Calculated properties

crystal & case & theory & result \\
\hline
gaseous tetrakis(trifluorophosphine)nickel (Ni(PF3)4) & P atom (bonded to 3 F and Ni; one of 4 alike), isolated molecule & r2SCAN on r2SCAN+rVV10 geometries & ground-state partial charge on P from Bader analysis 2.43 e; Bader charge on core-ionised P, counting the hole's positive charge 2.28 e \\
ZB InP & N substituting for P, charge 0, atom: P with 4 In at 2.55 to 2.59 Å, 4.1 Å from the defect & r²SCAN & ground-state q$_{Bader}$(P) -0.83 e; Bader charge difference Δq of P (defective minus pristine crystal) -0.01 e \\